O_{i} in cristobalite-like GeSe2 (space group I-42d) was studied in HSE06 (remark: a lower state may be missing; the guest may have taken a host atom's site; the host's gap may be too narrow; this method missed its lab check), where its (+2/0) defect level above the top of the valence band equals 0.40 eV, its (+2/0) defect level below the bottom of the conduction band equals 2.09 eV, its (0/-2) defect level above the top of the valence band equals 2.10 eV and its (0/-2) defect level below the bottom of the conduction band equals 0.39 eV.

An O atom (bonded to 1 Ga and 3 Zn; 3.16 Å from the defect) at interstitial H (charge -1; as a hydroxyl; nearest metals Zn at 2.4 Å, Zn at 2.5 Å, In at 2.7 Å, In at 2.8 Å and Ga at 3.2 Å) in a-InGaZnO4 cooled at a rate of 270 × 10¹² K/s was studied in r2SCAN (remark: not checked against measurements; a learned potential made the glass; metals trap two of the electrons, and in HSE06 such forms are almost never as stable as charge +1; without the cell's charged background, about 0.2 eV higher per unit of positive charge; with the core hole its sign may differ), where its initial-state O 1s core-level binding energy shift relative to the O average in the defect-free film equals -0.25 eV and its initial-state chemical shift of the O 1s XPS binding energy from the same atom's defect-free value equals -0.16 eV.

Within r2SCAN, Mg substituting for Ni at the (110) twin boundary in MnP-type NiSi (substituting for Ni 2.9 Å from the boundary plane, one solute atom per 0.68 nm²) (remark: not checked against measurements) is found to have an E_seg relative to a substitutional site in bulk NiSi (negative if bound) of -0.29 eV.

The band of the symmetric N-H stretch of weakly hydrogen-bonded NH2 bonded to Si (the lower in wavenumber of 2 such; one mode per cell) at the reacting site before the step N-H* + Hf(NEtMe)4 → N-Hf(NEtMe)3* + HNEtMe on α-cristobalite SiO2(101) slab bearing 4.9 NH2 per square nanometer of surface (cell area 1.6 nm²) was studied in PBEsol (remark: such values missed their lab check in r2SCAN+rVV10; one of several forms of this termination), where its harmonic wavenumber equals 3254 cm^-1.